Simulation summary

- Ge-substituted AlP (F-43m, 1.56% Ge occupancy on the Al site, 3.8×10²⁰ cm⁻³), regularly spaced neutral dopants, constrained to the pristine r2SCAN cell, no SO coupling: r2SCAN meta-GGA (remark: not checked against measurements) calculated host bandgap before doping 1.933 eV
- heavily Mo-doped In2O3 (Ia-3) with 3.12% substitution on the In sublattice (9.5×10²⁰ cm⁻³), ordered neutral dopants, site CN = 6 (O neighbors), undoped-host lattice (r2SCAN), site sym. -3, w/o SOC: HSE06 on r2SCAN geometries (remark: not checked against measurements) calculated host bandgap before doping 2.587 eV
- hexagonal 2H-MoSe2 (P63/mmc) with Mo sites 4.17% occupied by V (6.7×10²⁰ dopants/cm³), bulk layered material, ordered neutral dopants, lattice constants fixed at pristine r2SCAN+rVV10 values, SOC neglected: LAK on r2SCAN+rVV10 geometries (remark: not checked against measurements) calculated host bandgap before doping 1.062 eV
- AlN (P63mc) at a doping level of 1.3×10²¹ cm⁻³ (2.78% substitution of Al by Si), neutral dopants repeated periodically, r2SCAN lattice constants of the undoped host, site symmetry m (Cs), SOC neglected: TASK on r2SCAN geometries (remark: not checked against measurements) calculated host bandgap before doping 5.876 eV
- 2H-WS2 (P63/mmc) with a substitutional Se_S density of 7.7×10²⁰ cm⁻³ (2.08% of the S sublattice), bulk layered material, ordered neutral dopants, lattice constants fixed at pristine r2SCAN+rVV10 values, SOC neglected: r2SCAN on r2SCAN+rVV10 geometries (remark: not checked against measurements) calculated host bandgap before doping 1.149 eV, calculated lowest unoccupied minus highest occupied band energy in the doped supercell over the k-point set 1.134 eV
- 2H-WS2 (P63/mmc) with a substitutional Sn_W density of 7.7×10²⁰ cm⁻³ (4.17% of the W sublattice), bulk layered material, ordered neutral dopants, lattice constants fixed at pristine r2SCAN+rVV10 values, SOC neglected: HSE06 on r2SCAN+rVV10 geometries (remark: not checked against measurements) calculated host bandgap before doping 1.576 eV
- W_Zn-doped Zn2SnO4 (P4122) at 12.5% site fraction, 3.1×10²¹ W/cm³, ordered neutral dopants, site CN = 6 (O neighbors), undoped-host lattice (r2SCAN), site sym. 2, w/o SOC: LAK on r2SCAN geometries (remark: not checked against measurements) calculated host bandgap before doping 2.266 eV
- phosphorus-doped γ-InSe, R3m, with P substituting for 2% of the Se atoms (3.4×10²⁰ /cm³), bulk vdW solid, neutral dopant array, 3-fold In-coordinated site in the lower half of the layer (z), undoped-host lattice parameters from r2SCAN+rVV10, site point group 3m, SOC off: r2SCAN on r2SCAN+rVV10 geometries (remark: not checked against measurements) calculated host bandgap before doping 0.812 eV
- GaN (P63mc) at a doping level of 1.2×10²¹ cm⁻³ (2.78% substitution of N by Cl), regularly spaced neutral dopants, constrained to the pristine r2SCAN cell, no SO coupling: TASK on r2SCAN geometries (remark: not checked against measurements) calculated host bandgap before doping 2.987 eV
- BAs (F-43m) with 6.25% of the As atoms replaced by Ge (2.3×10²¹ cm⁻³), regularly spaced neutral dopants, constrained to the pristine r2SCAN cell, no SO coupling: TASK on r2SCAN geometries (remark: not checked against measurements) calculated host bandgap before doping 1.579 eV